Computed values

formula & symmetry & system & method & remark & result \\
\hline
ordered inverse spinel Zn2SnO4 & P4122 & Bi_Sn defect & DFT (r2SCAN) & - & distance from the Bi atom to its nearest neighbour, O (charge +1) 2.08 Å; displacement of the Bi atom from the lattice site (charge +1) 0.01 Å; distance from the Bi atom to its nearest neighbour, O (charge 0) 2.17 Å; displacement of the Bi atom from the lattice site (charge 0) 0.08 Å; distance from the Bi atom to its nearest neighbour, O (charge -1) 2.24 Å; displacement of the Bi atom from the lattice site (charge -1) 0.14 Å \\
ZrO2 & P42/nmc & Bi on Zr's site & DD-RSH-CAM & - & distance from the Bi atom to its nearest neighbour, O (charge +1) 2.03 Å; displacement of the Bi atom from the lattice site (charge +1) 0.00 Å; distance from the Bi atom to its nearest neighbour, O (charge -1) 2.29 Å; displacement of the Bi atom from the lattice site (charge -1) 0.00 Å \\
ZnInGaO4 & R3m & Bi on In's site & hybrid DFT (HSE06) & - & distance from the Bi atom to its nearest neighbour, O (charge +2) 2.10 Å; displacement of the Bi atom from the lattice site (charge +2) 0.00 Å; distance from the Bi atom to its nearest neighbour, O (charge 0) 2.32 Å; displacement of the Bi atom from the lattice site (charge 0) 0.02 Å \\
zircon-type HfSiO4 & - & Bi_Hf defect & DFT (r2SCAN) & - & distance from the Bi atom to its nearest neighbour, O (charge +1) 2.14 Å; displacement of the Bi atom from the lattice site (charge +1) 0.00 Å; distance from the Bi atom to its nearest neighbour, O (charge 0) 2.21 Å; displacement of the Bi atom from the lattice site (charge 0) 0.00 Å \\
hexagonal La2O3 & P-3m1 & Bi_La defect & hybrid DFT (HSE06) & this charge state isn't settled & distance from the Bi atom to its nearest neighbour, O (charge -4) 2.41 Å; displacement of the Bi atom from the lattice site (charge -4) 0.81 Å \\
alpha-quartz SiO2 & P3221 & Bi on Si's site & DD-RSH-CAM & - & distance from the Bi atom to its nearest neighbour, O (charge +1) 1.91 Å; displacement of the Bi atom from the lattice site (charge +1) 0.11 Å; distance from the Bi atom to its nearest neighbour, O (charge 0) 2.01 Å; displacement of the Bi atom from the lattice site (charge 0) 0.40 Å; distance from the Bi atom to its nearest neighbour, O (charge -1) 2.07 Å; displacement of the Bi atom from the lattice site (charge -1) 0.78 Å \\
tetragonal PbTiO3 & P4mm & Bi on Pb's site & DD-RSH-CAM & - & distance from the Bi atom to its nearest neighbour, O (charge +1) 2.24 Å; displacement of the Bi atom from the lattice site (charge +1) 0.20 Å; distance from the Bi atom to its nearest neighbour, O (charge 0) 2.23 Å; displacement of the Bi atom from the lattice site (charge 0) 0.20 Å \\
alpha-SnO & P4/nmm & Bi_Sn defect & DD-RSH-CAM & - & distance from the Bi atom to its nearest neighbour, O (charge +1) 2.19 Å; displacement of the Bi atom from the lattice site (charge +1) 0.01 Å \\
HfO2 & Pca21 & Bi on Hf's site & DD-RSH-CAM & - & distance from the Bi atom to its nearest neighbour, O (charge +1) 2.03 Å; displacement of the Bi atom from the lattice site (charge +1) 0.04 Å; distance from the Bi atom to its nearest neighbour, O (charge -1) 2.17 Å; displacement of the Bi atom from the lattice site (charge -1) 0.10 Å \\